{"formula": "In2Ni3Mg", "sg": "P-3m1", "xc": "DFT-r2SCAN", "volumetric mass density [g/cm³]": 8.14, "energy relative to competing phases [meV atom⁻¹]": 36, "crystal binding energy relative to isolated atoms [eV atom⁻¹]": 3.58, "density of states at the Fermi level [per eV per atom]": 0.51}
{"formula": "BaSrAl2Si2N6", "sg": "Pmc21", "xc": "DFT-HSE06", "volume [Å³/atom]": 12.4}
{"formula": "Ni2MoWP4", "sg": "Pmmn", "xc": "DFT-r2SCAN", "B_0 [GPa]": 202}
{"formula": "Ga4As2O9", "sg": "Pbam", "xc": "DFT-r2SCAN", "volumetric mass density [g/cm³]": 5.15, "energy relative to competing phases [meV atom⁻¹]": 11, "crystal binding energy relative to isolated atoms [eV atom⁻¹]": 4.65}
{"formula": "Pt6Si2P", "sg": "I4/mmm", "xc": "DFT-r2SCAN", "volumetric mass density [g/cm³]": 14.96, "energy relative to competing phases [meV atom⁻¹]": 65, "crystal binding energy relative to isolated atoms [eV atom⁻¹]": 5.80, "density of states at the Fermi level [per eV per atom]": 0.27}
{"formula": "MnZnTeO6", "sg": "P312", "xc": "r2SCAN+U", "volume [Å³/atom]": 10.7}
{"formula": "CsRb2Cu3V2O8", "sg": "R-3m", "xc": "DFT-r2SCAN", "volumetric mass density [g/cm³]": 4.16, "crystal binding energy relative to isolated atoms [eV atom⁻¹]": 4.79}
{"formula": "PbPd6Mn", "sg": "R-3m", "xc": "DFT-r2SCAN", "volumetric mass density [g/cm³]": 11.76, "energy relative to competing phases [meV atom⁻¹]": 23, "crystal binding energy relative to isolated atoms [eV atom⁻¹]": 4.15, "density of states at the Fermi level [per eV per atom]": 0.65}
{"formula": "Mg3Cs4GeI12", "sg": "R-3m", "xc": "r2SCAN+rVV10", "magnetic moment per atom [μB per atom]": 0.00}
{"formula": "ThMn12-type Fe12Y", "xc": "DFT-r2SCAN", "volume [Å³/atom]": 13.2}
{"formula": "Sn3Cd4PbLi8Te16", "sg": "P-4m2", "case": "interstitial silver atom", "xc": "r2SCAN+rVV10", "remark": "may include the filling of a band", "Ag–host binding energy for a single guest atom [eV]": -0.30}
{"formula": "Ni2Pt", "sg": "P21/m", "xc": "DFT-r2SCAN", "volumetric mass density [g/cm³]": 13.88, "crystal binding energy relative to isolated atoms [eV atom⁻¹]": 5.07, "density of states at the Fermi level [per eV per atom]": 0.788}
{"formula": "Sc3CuZn2N", "sg": "P4/nmm", "xc": "DFT-r2SCAN", "volumetric mass density [g/cm³]": 5.28, "energy relative to competing phases [meV atom⁻¹]": 123, "crystal binding energy relative to isolated atoms [eV atom⁻¹]": 4.15, "density of states at the Fermi level [per eV per atom]": 0.48}
{"formula": "Al2Ni8Si", "sg": "P4/mmm", "xc": "DFT-r2SCAN", "volumetric mass density [g/cm³]": 7.38, "crystal binding energy relative to isolated atoms [eV atom⁻¹]": 4.87, "density of states at the Fermi level [per eV per atom]": 0.495}
{"formula": "BaSnAs2", "sg": "I4/mcm", "case": "(100) surface", "xc": "r2SCAN+rVV10", "surface energy γ [J/m2]": 0.67}
{"formula": "Ag3(SO4)4", "sg": "P-1", "case": "(100) surface", "xc": "DFT-r2SCAN", "H adsorption energy at an anion site [eV]": -1.83}
{"formula": "Al3BaLiN4", "sg": "P4_2/m", "xc": "DFT-HSE06", "calculated min. direct gap [eV]": 3.59}
{"formula": "Ga2InLi3O6", "sg": "C2/m", "xc": "r2SCAN+rVV10", "volumetric mass density [g/cm³]": 5.45, "energy relative to competing phases [meV atom⁻¹]": 39, "crystal binding energy relative to isolated atoms [eV atom⁻¹]": 4.68}
{"formula": "HfGeBi", "sg": "P4/nmm", "xc": "DFT-r2SCAN", "volume [Å³/atom]": 21.9}
{"formula": "Ni2Co2Fe", "sg": "P-4m2", "xc": "DFT-r2SCAN", "shear modulus [GPa]": 99, "Young's modulus [GPa]": 257}
{"formula": "CrSi2P4 (0001) surface", "sg": "R3m", "xc": "DFT-r2SCAN", "VBM depth below vacuum [eV]": 5.72}
{"formula": "Zr8C2N (100) surface", "sg": "C2/m", "xc": "r2SCAN+rVV10", "work function [eV]": 3.59}
{"formula": "NaLi6CaCo10Al12", "sg": "P4mm", "xc": "DFT-r2SCAN", "B_0 [GPa]": 45}
{"formula": "potassium lanthanum sulfide", "sg": "R-3m", "xc": "r2SCAN+rVV10, without spin-orbit coupling, over all directions", "average electron effective mass [m_e]": 0.69}
{"formula": "TcAg12As3Se16", "sg": "Cm", "xc": "r2SCAN+rVV10", "volume [Å³/atom]": 24.6}
{"formula": "PKU-5 (Al4B6O15)", "xc": "HSE06's gap, shifted by Allen-Heine-Cardona theory (r2SCAN) and a learned potential's expansion (of a structure that only it relaxed)", "band gap energy E_g at room temperature (phonons calculated with r2SCAN) [eV]": 6.73}
{"formula": "kagome Sn2Fe3", "case": "interstitial hydrogen atom", "xc": "DFT-r2SCAN", "remark": "in a cell of 10 atoms", "H–host binding energy for a single guest atom [eV]": -0.08, "relaxation volume of one H interstitial [Å^3]": 1.0}
{"formula": "Sr4Cu2ScInO6Se2", "sg": "P21/m", "xc": "DFT-r2SCAN", "volumetric mass density [g/cm³]": 5.58, "energy relative to competing phases [meV atom⁻¹]": 11, "crystal binding energy relative to isolated atoms [eV atom⁻¹]": 5.08}
{"formula": "Zr3PbO8", "sg": "I-42m", "xc": "DFT-r2SCAN", "shear modulus [GPa]": 47, "Young's modulus [GPa]": 129}
{"formula": "InHf6N", "sg": "R-3", "xc": "DFT-r2SCAN", "volume [Å³/atom]": 19.6}
{"formula": "Hf2YCaN4 (01-18) surface", "sg": "R-3m", "xc": "DFT-r2SCAN", "work function [eV]": 1.75}
{"formula": "In3Pt2RuLa3 (230) surface", "sg": "Pnma", "xc": "RPBE", "ΔE_C (RPBE) [eV]": 2.47}